Ca$_2$MgPt$_4$Ge$_3$ [C222], neutral missing Ca atom (VCa), 30-atom cell
functional: GGA-PBEsol
DOS near E$_F$ (about ±0.4 eV): 0.490 states/eV per atom